## trigonal InGaAlN$_3$ (space group P3m1, No. 156), C$_\text{N}$ (next to 1 Ga and 3 In), 1 of 18 replaced
HSE06+D3(BJ) results
computed largest energy gap near the Fermi level: 1.109 eV
computed E$_{gap}$ (HOMO-LUMO): 0.000 eV

## monoclinic InAlB$_4$N$_6$ (space group Cm, No. 8)
DFT-PBEsol results
volumetric mass density: 4.706 g/cm3
mean NN distance: 1.636 Å
length of lattice vector a: 10.64 Å
cell parameter along the b axis: 2.762 Å
lattice constant c: 6.668 Å
interaxial angle β in the conventional cell: 104.3 deg

## hexagonal TaNb$_2$V$_3$N$_6$ (space group P$\bar{6}$, No. 174)
DFT-PBEsol results
volumetric mass density: 8.099 g/cm3
mean NN distance: 1.970 Å
length of lattice vector a: 5.039 Å
lattice constant c: 5.628 Å
mean Ta–neighbor distance (6 nearest neighbors): 2.147 Å
mean Nb–neighbor distance (6 nearest neighbors): 2.118 Å

## Ti2TaPd3Ge3 (space group Amm2)
DFT (LDA) results
N(E) within ~0.4 eV of E$_F$: 0.589 states/eV per atom

## diamond-cubic Ge, (0 0 1)-oriented surface, 5.7 Å film with H-terminated surfaces
DFT (r2SCAN) results
conduction band minimum below the vacuum level: 3.0 eV

## hexagonal NbSe$_2$ (space group P6$_3$/mmc, No. 194), two-dimensional crystal, number of layers: 5
r2SCAN+rVV10 results
N(E) within ~0.2 eV of E$_F$: 0.831 states/eV per atom

## tetragonal Rb$_2$Ca$_2$AsSb (space group P4mm, No. 99), Ba$_\text{Rb}$ (next to 4 As, 4 Ca, 4 Rb and 2 Sb), 12.5% Ba-doped, under +1.5% (001) epitaxial strain
DFT-PBEsol results
length of lattice vector a: 5.292 Å
lattice constant c: 8.053 Å
mean distance between the dopant and its 14 nearest neighbours: 4.028 Å
volumetric strain based on volume per atom: 0.032 %

## monoclinic ZrTiSe$_3$Te (space group Pm, No. 6)
PBE+D3(BJ) results
V/N: 24 Å3/atom

## cubic ZrNb$_2$ (space group Fd$\bar{3}$m, No. 227)
rSCAN results
N(E) within ~0.4 eV of E$_F$: 1.578 states/eV per atom

## tetragonal Na$_4$SnS$_4$ (space group P$\bar{4}$2$_1$c, No. 114), (0 0 1)-oriented surface, film 6.9 angstroms in thickness
DFT-PBEsol results
computed band-gap energy: 2.1 eV
observed: bulk Na4SnS4 (tetragonal, second modification): band gap = 3.25 eV

## Te5Se (space group C2), (100) surface, 17.5 Å film
DFT (LDA) results
computed band-gap energy: 0.3 eV

## rutile RuO$_2$, (1 0 0)-oriented surface, film 8.9 angstroms in thickness
MACE-MPA-0 (machine-learned potential) results
specific surface energy: 1.3 J/m^2

## rhombohedral ScInN$_2$ (space group R$\bar{3}$m, No. 166), neutral Vac$_\text{In}$, 28-atom cell, μ$_i$ = μ$_i$(pure element)
DFT-PBE results
defect formation enthalpy ΔH$_f$: 4.3 eV

## BiAsSe2Te (space group R3m)
SevenNet-l3i5+D3(BJ) (machine-learned potential) results
V/N: 26 Å3/atom

## trigonal Ta$_2$ZnS$_4$ (space group P$\bar{3}$m1, No. 164), two-dimensional crystal, layer number N = 1
DFT (LDA) results
energy of cleavage: 0.3 J/m^2

## monoclinic In$_3$Se$_2$S (space group Cm, No. 8), two-dimensional crystal, number of layers: 2
HSE06@PBE results
computed minimum direct energy gap: 1.872 eV

## monoclinic Ga$_3$As$_2$Sb (space group C2, No. 5), (1 0 0)-oriented surface, film 12.4 angstroms in thickness
HSE06@PBE results
E$_{vac}$ − E$_{VBM}$: 5.1 eV

## hexagonal BN (space group P$\bar{6}$m2, No. 187), two-dimensional crystal, number of layers: 2
hybrid DFT (HSE06) results
remark: doubtful
E$_{vac}$ − E$_{VBM}$: 6.6 eV

## YScAlN3 (space group P3m1), (11-20) surface, 7.9 Å film
MACE-MPA-0+D3(BJ) (machine-learned potential) results
specific surface energy: 2.4 J/m^2

## B11 ZrAg, (1 1 0)-oriented surface, film 7.3 angstroms in thickness
DFT-PBEsol results
N(E) within ~0.2 eV of E$_F$: 0.937 states/eV per atom

## triclinic Ga$_2$AlP$_3$ (space group P$\bar{1}$, No. 2), neutral Vac$_\text{P}$ (next to 3 Ga and 1 P), 24-atom supercell
DFT-PBE results
computed E$_{gap}$ (HOMO-LUMO): 0.000 eV

## FeSi-type OsSi (space group P2$_1$3, No. 198)
PW91 results
remark: doubtful: it includes the strain energy of another functional's geometry
E$_f$: -0.3 eV atom⁻¹
observed: formation enthalpy = -65.2 kJ/mol, or -0.338 eV/atom (298 K)

## MoWS2Te2 (space group P3m1), neutral Te vacancy (next to 3 W), 24-atom cell
DFT-PBE results
computed largest energy gap near the Fermi level: 0.211 eV
computed E$_{gap}$ (HOMO-LUMO): 0.211 eV

## chalcopyrite CuGaSe$_2$ (space group I$\bar{4}$2d, No. 122), (1 1 0)-oriented surface, film 6.0 angstroms in thickness
DFT-PBE results
computed minimum direct energy gap: 1.026 eV
observed: bulk CuGaSe2 (chalcopyrite, I-42d): band gap = 1.67 eV

## 1T-CrTe$_2$, two-dimensional crystal, number of layers: 2
DFT (LDA) results
work function Φ: 5.3 eV

## Ga2PAs (space group R3m)
DFT (LDA) results
computed largest energy gap near the Fermi level: 0.777 eV
computed E$_{gap}$ (HOMO-LUMO): 0.777 eV
observed: GaP0.5As0.5 (alloy, F-43m): band gap = 2.05 eV

## trigonal BaI$_2$ (space group P31m, No. 157)
DFT-PBEsol results
computed largest energy gap near the Fermi level: 2.813 eV
computed E$_{gap}$ (HOMO-LUMO): 2.813 eV

## hexagonal CoTe (space group P6$_3$/mmc, No. 194), (11$\bar{2}$0)-oriented surface, film 3.9 angstroms in thickness
DFT-PBE results
mean NN distance: 2.519 Å
slab thickness d between the centres of the outermost atoms: 2.592 Å
separation of the closest pair of atoms: 2.519 Å

## rhombohedral Li$_2$TaNbO$_6$ (space group R3, No. 146), neutral Ta$_\text{Li}$ (site 1 of 2), 40-atom supercell
DFT (LDA) results
remark: doubtful
net spin magnetic moment per cell: 0.432 Bohr magnetons
largest local magnetic moment (spin contribution): 0.056 Bohr magnetons

## monoclinic BiSbS$_3$ (space group C2/m, No. 12), two-dimensional crystal, number of layers: 2
r2SCAN+D3(BJ) results
conduction band minimum below the vacuum level: 5.2 eV

## cubic MgZn$_3$Se$_4$ (space group Pm$\bar{3}$m, No. 221)
optB88-vdW results
remark: doubtful: the cell and its end members may not have kept one structure
ΔH$_{mix}$ relative to MgSe (Fm$\bar{3}$m) and ZnSe (Fm$\bar{3}$m): 11.58 meV atom⁻¹

## monoclinic HfTiO$_4$ (space group Pc, No. 7), (0 1 0)-oriented surface, film 5.3 angstroms in thickness
hybrid DFT (HSE06) results
conduction band minimum below the vacuum level: 3.6 eV